First-principles data

amorphous InGaZnO4 (a-InGaZnO4), In atom (bonded to 5 O; 3.24 Å from the defect) at interstitial H (charge -1; as a hydroxyl; nearest metals Zn at 2.4 Å, In at 2.6 Å, In at 2.6 Å, Zn at 2.8 Å and In at 3.2 Å) by r2SCAN (remark: not checked against measurements; a learned potential made the glass; it may ionize in a larger cell; metals trap two of the electrons, and in HSE06 such forms are almost never as stable as charge +1; includes a lasting rearrangement of the glass; without the cell's charged background, about 0.2 eV higher per unit of positive charge; with the core hole its sign may differ) → initial-state In 1s core-level binding energy shift relative to the In average in the defect-free film -0.33 eV, defect-induced initial-state shift in the In 1s binding energy of the same atom -0.20 eV